{"formula": "bare monoclinic-phase HfO2 (-111) substrate", "case": "N atom (bonded to 3 F, and to Hf of the surface) of intact adsorbed NF3, adsorbed at an areal density of 0.76/nm²", "xc": "r²SCAN ΔSCF on r²SCAN+rVV10 geometries", "remark": "its lab check passed, but had no case like this; at best metastable, as a reacted form is lower; less sure, as electrons probably drifted into a level that the hole pulls down", "N 1s BE (vs. E_vac of the adsorbate-free surface, one-point calibration to experiment) [eV]": 412.75}